First-principles data

pair of neutral He and Pb atoms in vacuum, lowest electronic state found, relative to the separate atoms
functional: scalar-relativistic PBE0
remark: not checked against measurements
interaction energy at a separation of 0.1 Å: 9940.8 eV
interaction energy at a separation of 0.125 Å: 6762.7 eV
interaction energy at a separation of 0.15 Å: 4806.2 eV
interaction energy at a separation of 0.2 Å: 2676.9 eV
interaction energy at a separation of 0.25 Å: 1659.7 eV
interaction energy at a separation of 0.3 Å: 1104.4 eV

Cu (Fm3̄m, cubic), S interstitial defect
functional: r2SCAN meta-GGA
ΔV_rel, 216-site supercell: 24.9 Å^3
nearest defect atom–Cu distance: 2.13 Å
QTAIM charge of the S defect atom: -0.80 e

pair of neutral Ca and La atoms in vacuum, lowest electronic state found, spin-unrestricted
functional: scalar-relativistic PBE0
remark: unlike r2SCAN's
difference between the numbers of majority- and minority-spin electrons at 0.4 Å: 3
difference between the numbers of majority- and minority-spin electrons at 0.45 Å: 3
difference between the numbers of majority- and minority-spin electrons at 2.2 Å: 1

polar orthorhombic (Pca21) HfO2 with Ba on 9.38% of the cation sites and compensating vacancies on 4.69% of the O sites, stress-free, one quasi-random Hf29Ba3O61 cell
functional: r2SCAN meta-GGA
remark: not checked against measurements; a more distorted form of the stress-free polar phase is lower
a-axis lattice parameter: 5.299 Å
cell parameter b: 5.067 Å
c-axis length: 5.154 Å

wurtzite GaN alloyed with Yb at 16.7% of the cation sites, stress-free, one quasi-random Ga40Yb8N48 cell
functional: DFT (PBEsol)
remark: not checked against measurements
longitudinal bulk acoustic wave velocity along the c axis, open circuit: 6.49 km/s

SiO₂/4H-SiC (polar faces, model 3), O atom (bonded to 2 Si at 1.62 to 1.63 Å with an angle of 125°; 5.0 Å into the amorphous SiO2 from the interface at the Si face (0001) of 4H-SiC) in a stack
functional: PBEsol ΔSCF on HSE06 geometries
remark: atoms' shifts narrowly missed their lab check; one small model of the interface
oxygen 1s binding energy minus its average over the interior of the amorphous SiO₂ layer: -0.16 eV
O 1s binding-energy shift in the initial-state approximation, referenced to the mean line inside the amorphous SiO₂ layer: -0.09 eV
final-state part of the O 1s CLS (vs. a-SiO₂ interior mean): -0.07 eV

Pca2₁ ZrO₂ with 6.25% Er on cation sites, compensated by vacancies on 1.56% of O sites, (001) film at 0% biaxial strain, one quasi-random Zr30Er2O63 cell
functional: DFT-LDA
remark: not checked against measurements
a-axis lattice parameter: 5.219 Å
cell parameter b: 5.030 Å
c-axis length: 5.058 Å

Ni single atom + 2 V_Se (adjacent, both top layer) in free-standing 1H-WSe₂ monolayer, where it lands from below
functional: r2SCAN+rVV10
remark: this method missed its lab check
h above the central plane of the sheet: -2.59 Å

Si(100)-p(2×2) (clean, buckled dimers), Cl atom (bonded to Si of the surface) of reacted SiMe2Cl2 (split into C2H6ClSi (on Si) and Cl (on Si)), coverage 0.85 per nm²
functional: PBEsol ΔSCF on r2SCAN+rVV10 geometries
remark: not checked against measurements; other products may be lower
core-level Cl 2p3/2 binding-energy shift (relative to Cl bonded to Si in gaseous SiMe2Cl2): -1.77 eV

a free-standing (0001) film of 6 cation layers cut from wurtzite (P63mc) AlN, 2×2 cell, with 3 × (OH⁻ added on the positive face and H⁺ added on the negative face) per 33 Å² cell
functional: HSE06 on r2SCAN+rVV10 geometries
remark: this method missed its lab check; sensitive to the arrangement of H; the k-mesh can miss a band edge
bulk-referenced IP on the positive side of the polarization: 6.33 eV
E_vac − E_VBM(bulk) at the negative polar surface: 4.73 eV

clean AlAs(110), band of the rock of CH3 bonded to C (the highest in wavenumber of 3 such; one mode per cell) at the reacting site after the step AsH2C(CH3)3(g) → AsHC(CH3)3* + H* (at two bonded surface atoms (bare Al and bare As)), 1.4 nm² cell
functional: DFT (PBEsol)
remark: not checked against measurements; the product may have lower forms; rough, from few k-points
per-cell infrared absorption intensity summed over x and y in the surface plane: 27 km/mol

Mo₂OsB₂ (molybdenum osmium boride) (Pnnm, orthorhombic), r2SCAN structure, axes c < a < b
functional: HSE06 + Boltzmann transport with a constant relaxation time
remark: the same calculation in r2SCAN missed its lab check on Hall coefficients for a constant mean free path
295 K ordinary Hall coeff. (low field, B along a, − for electrons, + for holes): -2.10 ×10⁻¹⁰ m³/C
weak-field ordinary Hall coefficient at 295 K with the magnetic field along the b axis: -0.661 ×10⁻¹⁰ m³/C
ordinary Hall resistivity per unit field ρ_H/B at 295 K for weak B along c (negative for electron-like conduction): 0.298 ×10⁻¹⁰ m³/C
ordinary Hall coefficient R_0 in the weak-field limit at 295 K, averaged over directions (negative for electron-like carriers): -0.820 ×10⁻¹⁰ m³/C